Calculated properties

Within DFT-PBEsol, Pb substituting for Ga (next to 2 N) in Ga4NAs2Sb (space group Pmm2) (1 in 16) is found to have a substitution energy of 0.17 eV.
Within PET-OMat-S (machine-learned potential), Bi substituting for W (site 2 of 2) in W2MoVS8 (space group Pmm2) (1 in 4) (remark: doubtful: it includes the strain energy of another functional's geometry) is found to have a substitution energy of 5.48 eV.
Within PET-OMat-S (machine-learned potential), a substitutional Cl impurity at the Te site in 1T-PdTe2 (under +0.8% of biaxial strain in the (0001) plane, 1 in 18) is found to have a substitution energy of -0.33 eV.
Within SevenNet-0+D3(BJ) (machine-learned potential), F substituting for O in HfO2 (space group P-3m1) (1 in 18) is found to have a substitution energy of 0.79 eV.
Within MACE-MPA-0 (machine-learned potential), a substitutional Cd impurity at the Zn site in MgZnTe2 (space group P-4m2) (1 in 8) is found to have a substitution energy of -0.01 eV.
A substitutional N impurity at the C site in Ti4InAlC2 (space group P-6m2) (1 in 8) was studied in DFT-PBE (remark: doubtful: it includes the strain energy of another functional's geometry), where its substitution energy equals -2.12 eV.
Ge substituting for Al in In3AlN4 (space group Pm) (1 in 4) was studied in DFT-PBEsol, where its substitution energy equals 2.54 eV.
Within PET-OMat-S (machine-learned potential), a substitutional Cl impurity at the S site in Zr2CS MAX phase (1 in 8) is found to have a substitution energy of 1.09 eV.
Within DFT-PBE, Sb substituting for W in a sheet of WTe2 (1 in 12) (remark: doubtful: it includes the strain energy of another functional's geometry) is found to have a substitution energy of 2.40 eV.
Within DFT-PBE, S substituting for Se (site 3 of 4) in W3MoSe8 (space group Pmm2) (1 in 16) (remark: doubtful: it includes the strain energy of another functional's geometry) is found to have a substitution energy of -0.49 eV.
Within DFT (LDA), Mg substituting for Al (site 2 of 4) in Al7P3As4 (space group C2) (1 in 14) (remark: doubtful: it includes the strain energy of another functional's geometry) is found to have a substitution energy of 1.06 eV.
Within PET-OMat-S (machine-learned potential), Pb substituting for Al (next to 2 Al, 4 Cu and 4 Ru) in RuCuAl3 (space group I4mm) (1 in 15) is found to have a substitution energy of 2.69 eV.